Computed values

compound; symmetry; method; average Bader charge of Sr [e]; average Bader charge of Au [e]; average Bader charge of Zn [e]; average Bader charge of Bi [e]
tetragonal Sr2Au3Zn4Bi; P-4m2, no. 115; r²SCAN; 1.45; -1.10; 0.19; -0.36